Crystal, Symmetry, Case, Functional, Density of states within about 0.4 eV of the Fermi level [states/eV per atom]
BiCa8Sb5, #82, "neutral Ca self-interstitial (Ca_i), simulation box of 28 atoms", HSE06 hybrid DFT, 0.366